Compound, Symmetry, Case, Method, Remark, Result
ordered PbZr0.5Ti0.5O3, R3m, Er_Ti center, r²SCAN, this charge state isn't settled, "nearest-neighbor Er-O distance (charge state 0) 2.15 Å; distance of the Er atom from the lattice site, charge 0 0.04 Å; nearest-neighbor Er-O distance (charge state -1) 2.12 Å; distance of the Er atom from the lattice site, charge -1 0.02 Å"
ceria (CeO2), Fm-3m, Er on Ce's site, HSE, -, "nearest-neighbor Er-O distance (charge state +3) 2.19 Å; distance of the Er atom from the lattice site, charge +3 0.42 Å; nearest-neighbor Er-O distance (charge state +2) 2.19 Å; distance of the Er atom from the lattice site, charge +2 0.37 Å; nearest-neighbor Er-O distance (charge state +1) 2.24 Å; distance of the Er atom from the lattice site, charge +1 0.28 Å"